Calculations on an In atom (neighbours O at 2.02, 2.07, 2.12, 2.22 and 2.25 Å; nearest metal Ga at 3.07 Å; 2.33 Å from the defect) at an O vacancy (charge +2; the missing O was bonded to 3 In and 1 Zn; nearest metals In at 2.2 Å, In at 2.3 Å, In at 2.6 Å, Zn at 2.7 Å and Ga at 3.1 Å) in amorphous InGaZnO4 generated with a cooling rate of 3 K/ps with HSE06 on r2SCAN geometries (remark: such values missed their lab check, which had only other elements; a learned potential made the glass) yield a quadrupole coupling C_Q of ¹¹⁵In of 101 MHz and a field-gradient asymmetry η of 0.66.